[HISS] a Si dangling bond (backed by three O) near the interface of SiO2 on Si(001) (model 2), 2.6 Å into the amorphous SiO2 from interface 1, total charge 0, reaction: Si-H + H2S → Si-SH + H2 (remark: one path at one site in one model; not checked against measurements): energy of reaction (final minus initial state) = 0.19 eV